DFT results

Q³ α-cristobalite SiO2(101) surface (4.9 SiOH nm⁻²), band of the bend of OH bonded to Si (the higher in wavenumber of 2 such; one mode per cell) at the reacting site after the step Ge-O-H* + Hf(NMe2)4 → Ge-O-Hf(NMe2)3* + HNMe2 (earlier: GeCl4 binds at O-H and loses Cl as HCl, then H2O replaces the grafted group's Cl with OH, releasing HCl (three times)), 1.6 nm² surface cell
functional: GGA-PBEsol
remark: such values missed their lab check in r2SCAN+rVV10; the product may have lower forms
wave number (harmonic): 1111 cm-1

hydroxylated (-111) surface of monoclinic HfO2 with 2.3 terminal OH/nm² and 2.3 bridging OH/nm², gain peak (mostly the O-H stretch of hydrogen-bonded OH bonded to two Hf; the 3rd highest in wavenumber of 3 such) in the infrared difference spectrum (after less before, reacting groups only, field normal to the surface, 20 cm-1 line width) of the step O-H* + TaCl5 → O-TaCl4* + HCl, 1.3 nm² surface cell
functional: r2SCAN+rVV10
remark: such values missed their lab check in r2SCAN+rVV10; the product may have lower forms
wave number (harmonic): 3062 cm-1